First-principles data

Task: estimate the PBE+D3(BJ) result for a nanosheet of SnTaSe4 (space group P2/m, No. 10) (1 ML).
Answer: D(E) averaged from about 0.2 eV below to about 0.2 eV above E_F 0.421 states/eV per atom

Task: estimate the DFT-PBEsol result for Pd2InCu3Ag3Co3 (space group P3m1, No. 156).
Answer: E_f 0.2 eV atom⁻¹

Q: What does PET-MAD-S 1.6+D3(BJ) (machine-learned potential) give for the (110) surface of zinc-blende CuCl (space group F-43m) (9.6 Å film) (remark: doubtful: the cells may differ in a second way, such as a distortion that only some of them made, so their differences needn't come from the stated change)?
A: The surface energy γ is 0.2 J/m2.

Q: What does DFT-PBE give for a (11-20) slab of millerite (NiS) (4.7 Å thick)?
A: The surface energy γ is 0.7 J/m2.

Task: estimate the DFT-PBEsol result for the neutral oxygen vacancy (V_O) (4-fold site) in pyrochlore Pb2Ir2O7 (pure-element reservoirs, 44-atom supercell).
Answer: ΔE_f 0.7 eV

Q: What does DFT-PBEsol give for a neutral In vacancy (site 2 of 2) in In2GaAlO6 (space group R3) (40-atom cell)?
A: The M_tot per cell is 3 Bohr magnetons and the maximum atom-resolved spin moment is 0.395 Bohr magnetons.

Q: What does DFT-PBE give for a neutral Al-on-In antisite (site 2 of 2) in YAl2In2N5 (space group R3m) (40-atom cell, from the pure elements) (remark: doubtful: it includes the strain energy of another functional's geometry)?
A: The ΔE_f is -2.9 eV.

Task: estimate the DFT (r2SCAN) result for gallium incorporated on the gold sublattice (Ga_Au) in Au2Mn (space group I4/mmm, No. 139) (substituted fraction x = 1/18).
Answer: D(E) averaged from about 0.4 eV below to about 0.4 eV above E_F 0.278 states/eV per atom, spin polarization near the Fermi level -2.05 % and maximum atom-resolved spin moment 4.179 Bohr magnetons